ordered PbS₀.₂₅Se₀.₇₅ (P4/mmm); r2SCAN meta-GGA; calculated widest gap near the Fermi level 0.621 eV; calculated gap between filled and empty levels 0.621 eV
GaAl₅N₆ (P3m1), neutral Al monovacancy (V_Al) (site 5 of 5), 48-atom supercell; DFT (PBEsol); mean outward shift of the defect site's first shell of neighbours 0.226 Å; largest shift of a host atom 0.235 Å
In2SiGeO7 (Cm); DFT (PBE) (remark: doubtful: it includes the strain energy of another functional's geometry); energy of formation -1.87 eV/atom
ordered WSe₁.₇₅S₀.₂₅ (R3m), free-standing 2D crystal, number of layers: 2; DFT-LDA; mean electron mass 0.44 m_e
AuCuSn₂(112̄0) surface (P312), 7.3 Å thick film; DFT (PBEsol); density of states within about 0.2 eV of the Fermi level 0.502 states/eV per atom
TiCrN₂ (P4/mmm); DFT (PBEsol); volume 8.9 Å³/atom
layered hexagonal aluminium nitride(101̄0) surface, 14.3 Å thick film; r2SCAN meta-GGA; electron affinity 2.39 eV; vs experimental value: AlN (wurtzite, P63mc): electron affinity = 1.9 eV (298 K)
t-zirconium(IV) oxide, Nb-on-Zr substitution (Nb_Zr), 12.5% Nb doping, -0.5% biaxial strain in the (001) plane; DFT (PBEsol); lattice constant a 3.569 Å; lattice constant c 5.156 Å; mean distance from the doped site to its 4 nearest neighbours 1.999 Å; change in volume per atom -0.601 %